{"compound": "Cu", "space_group": "Fm-3m", "system": "solute Bi on the (100) surface, unreconstructed, with the step along [011], on the vicinal (9 -1 1) surface with terraces 11.4 Å wide, one Bi per 7.6 Å of step, relative to Bi in place of a top-layer Cu atom in the terrace's middle", "method": "r2SCAN+rVV10 on rescaled PBEsol geometries", "remark": "not checked against measurements", "E_site (solute replacing Cu at the step edge) [eV]": -0.19, "relative energy of the step-bound adatom configuration (additional Cu atom taken at the bulk energy per atom) [eV]": -0.08, "E_site (solute adatom on the terrace, μ_Cu = E_bulk per atom) [eV]": 0.23}
{"compound": "Al3Sc", "space_group": "Pm-3m", "system": "Ge on Sc's site at the antiphase boundary on (111), with a shift of 1/2[1-10], relative to its site in the bulk", "method": "RPBE on rescaled r2SCAN geometries (VASP)", "remark": "not checked against measurements; the reference site may not be converged", "site energy ΔE with a coordination shell of 11 Al and 1 Sc, 1.2 Å from the central plane of the planar defect [eV]": -0.866, "relative energy of the site adjacent to 12 aluminum atoms at a distance of 3.5 Å from the middle of the fault [eV]": -0.317}
{"compound": "BP", "space_group": "F-43m", "system": "C on P's site at the coherent twin boundary on (111), a rotation twin, charge -1, relative to its site in the bulk on the polar fault's lower-energy side", "method": "r2SCAN (VASP)", "remark": "not checked against measurements; uncertain by about 0.005 eV from the potential step across the fault", "site energy ΔE in a hexagonal (h) stacking environment, 1.0 Å from the centre of the planar defect towards the cation-terminated face [eV]": 0.080, "site energy E_site in cubic (ABC) stacking at a distance of 1.6 Å from the central plane of the fault in the anion-face direction [eV]": 0.045, "site energy at 3.6 Å from the fault center toward the cation face (cubic stacking) [eV]": 0.007, "site energy E_site in cubic (ABC) stacking at a distance of 4.3 Å from the central plane of the fault in the anion-face direction [eV]": 0.043, "site energy E_site in cubic (ABC) stacking at a distance of 6.9 Å from the central plane of the fault in the anion-face direction [eV]": 0.044}
{"compound": "CdSe", "space_group": "P63mc", "system": "interstitial He at the I2 stacking fault on (0001), charge 0, relative to its lowest site in the bulk", "method": "r2SCAN (VASP)", "remark": "not checked against measurements", "site energy E_site for a position adjacent to 4 Cd and offset 1.3 Å from the middle of the fault toward the cation-polar face [eV]": 0.105, "site energy E_site for a position adjacent to 4 Se and offset 1.3 Å from the middle of the fault toward the anion-polar face [eV]": 0.238, "site energy E_site for a position adjacent to 4 Cd and offset 2.2 Å from the middle of the fault toward the anion-polar face [eV]": 0.106, "site energy E_site for a position adjacent to 4 Se and offset 2.2 Å from the middle of the fault toward the cation-polar face [eV]": 0.237}
{"compound": "SiC", "space_group": "F-43m", "system": "Se on Si's site at the intrinsic stacking fault on (111), charge 0, relative to its site in the bulk", "method": "PBEsol on rescaled r2SCAN geometries (VASP)", "remark": "not checked against measurements; the charge may not stay on the guest; a lower structure may be missing", "site energy ΔE in a hexagonal (h) stacking environment, 0.3 Å from the centre of the planar defect towards the cation-terminated face [eV]": 0.266, "relative energy of the site in a hexagonally stacked layer 2.2 Å from the fault centre towards the anion-terminated face [eV]": 0.551}
{"compound": "Ag", "space_group": "Fm-3m", "system": "Al on Ag's site at the coherent twin boundary on (111), relative to its site in the bulk", "method": "RPBE on rescaled r2SCAN geometries (VASP)", "remark": "not checked against measurements", "relative energy of the site with local hexagonal stacking at a distance of 0.0 Å from the middle of the fault [eV]": -0.016, "segregation energy in a cubic-stacked layer 2.4 Å from the fault centre [eV]": 0.001}
{"compound": "Au", "space_group": "Fm-3m", "system": "Be on Au's site at the coherent twin boundary on (111), relative to its site in the bulk", "method": "PBEsol on rescaled r2SCAN geometries (VASP)", "remark": "not checked against measurements; a lower structure may be missing", "relative energy of the site with local hexagonal stacking at a distance of 0.0 Å from the middle of the fault [eV]": 0.009, "segregation energy in a cubic-stacked layer 2.4 Å from the fault centre [eV]": 0.012}
{"compound": "InAs", "space_group": "F-43m", "system": "interstitial Li at the intrinsic stacking fault on (111), charge +1, relative to its lowest site in the bulk on the polar fault's lower-energy side", "method": "r2SCAN (VASP)", "remark": "not checked against measurements; uncertain by about 0.005 eV from the potential step across the fault", "site energy E_site for a position adjacent to 3 As and offset 1.4 Å from the middle of the fault toward the anion-polar face [eV]": 0.169, "site energy E_site for a position adjacent to 3 As and offset 2.1 Å from the middle of the fault toward the cation-polar face [eV]": 0.159, "site energy E_site for a position adjacent to 4 As and offset 4.9 Å from the middle of the fault toward the anion-polar face [eV]": 0.019, "site energy E_site for a position adjacent to 4 In and 6 As, offset 4.9 Å from the middle of the fault toward the cation-polar face [eV]": 0.386, "site energy E_site for a position adjacent to 4 As and offset 5.8 Å from the middle of the fault toward the cation-polar face [eV]": -0.002, "site energy E_site for a position adjacent to 4 In and 6 As, offset 12.0 Å from the middle of the fault toward the cation-polar face [eV]": 0.394}